Simulation summary

| compound | symmetry | method | result |
|---|---|---|---|
| CH₂HgN₅ | P2₁/c | r2SCAN + spin-orbit coupling | valence spin splitting 0.00 meV; valence spin splitting coefficient α 0.00 eV Å; conduction spin splitting 0.00 meV; conduction spin splitting coefficient α 0.00 eV Å |
| C₄H₁₀O₃S | P2₁/c | r2SCAN + spin-orbit coupling | valence spin splitting 0.00 meV; valence spin splitting coefficient α 0.00 eV Å; conduction spin splitting 0.00 meV; conduction spin splitting coefficient α 0.00 eV Å |
| UCs₄Se₅ | I4 | r2SCAN + spin-orbit coupling | valence spin splitting 1 meV; conduction spin splitting 6 meV |
| K₂TeO₄ (dipotassium tellurate) | Fddd | r2SCAN + spin-orbit coupling | valence spin splitting 0.00 meV; valence spin splitting coefficient α 0.00 eV Å; conduction spin splitting 0.00 meV; conduction spin splitting coefficient α 0.00 eV Å |
| BiNbO₄ (bismuth orthoniobate) | C2/c | r2SCAN + spin-orbit coupling | valence spin splitting 0.00 meV; valence spin splitting coefficient α 0.00 eV Å; conduction spin splitting 0.00 meV; conduction spin splitting coefficient α 0.00 eV Å |
| CuLi₃O₃ | P4₂/mnm | r2SCAN + spin-orbit coupling | valence spin splitting 0.00 meV; valence spin splitting coefficient α 0.00 eV Å; conduction spin splitting 0.00 meV; conduction spin splitting coefficient α 0.00 eV Å |
| Al₃LiK₂F₁₂ | R3̄m | r2SCAN + spin-orbit coupling | valence spin splitting 0.00 meV; valence spin splitting coefficient α 0.00 eV Å; conduction spin splitting 0.00 meV; conduction spin splitting coefficient α 0.00 eV Å |
| HfCs₂At₆ | Fm3̄m | r2SCAN + spin-orbit coupling | valence spin splitting 0.00 meV; valence spin splitting coefficient α 0.00 eV Å; conduction spin splitting 0.00 meV; conduction spin splitting coefficient α 0.00 eV Å |
| BaTiN2 | P4/nmm | r2SCAN + spin-orbit coupling | valence spin splitting 0.00 meV; valence spin splitting coefficient α 0.00 eV Å; conduction spin splitting 0.00 meV; conduction spin splitting coefficient α 0.00 eV Å |
| InTeO₃F | P2₁/c | r2SCAN + spin-orbit coupling | valence spin splitting 0.00 meV; valence spin splitting coefficient α 0.00 eV Å; conduction spin splitting 0.00 meV; conduction spin splitting coefficient α 0.00 eV Å |
| ZnLa₂RaO₅ | I4/mcm | r2SCAN + spin-orbit coupling | valence spin splitting 0.00 meV; valence spin splitting coefficient α 0.00 eV Å; conduction spin splitting 0.00 meV; conduction spin splitting coefficient α 0.00 eV Å |
| ScAgLa₂Te₅ | Cmc2₁ | r2SCAN + spin-orbit coupling | valence spin splitting 21 meV; valence spin splitting coefficient α 0.53 eV Å; conduction spin splitting 7 meV; conduction spin splitting coefficient α 0.13 eV Å |
| BeRaH₄ | Ama2 | r2SCAN + spin-orbit coupling | valence spin splitting 1 meV; conduction spin splitting 0.00 meV |
| C₆H₁₂N₂S₄ | C2/m | r2SCAN + spin-orbit coupling | valence spin splitting 0.00 meV; valence spin splitting coefficient α 0.00 eV Å; conduction spin splitting 0.00 meV; conduction spin splitting coefficient α 0.00 eV Å |
| Al₂O₃ (aluminium oxide) | C2/c | r2SCAN + spin-orbit coupling | valence spin splitting 0.00 meV; valence spin splitting coefficient α 0.00 eV Å; conduction spin splitting 0.00 meV; conduction spin splitting coefficient α 0.00 eV Å |
| gratonite (Pb₉As₄S₁₅) | - | r2SCAN + spin-orbit coupling | valence spin splitting 4 meV; conduction spin splitting 190 meV; conduction spin splitting coefficient α 0.41 eV Å |